First-principles data

Q: What does rev-vdW-DF2 give for HI* on Ir(111) with C5H5 preadsorbed at 1.9 nm⁻² (surface cell area 1.61 nm²) (remark: the layer rearranges into a lower form than its reference)?
A: The I-H bond length within the adsorbate is 1.67 Å.